Calculated properties

Task: estimate the r2SCAN result for Va_Se⁰ in Cr5Te6Se2 [C2/m, No. 12] (calculated in a cell of 26 atoms).
Answer: mean outward shift of the defect site's first shell of neighbours 0.141 Å and largest shift of a host atom 0.146 Å

Task: estimate the HSEsol result for the (110) surface of Y2PdGe [P21/m] (10.0 Å film).
Answer: work function 4.26 eV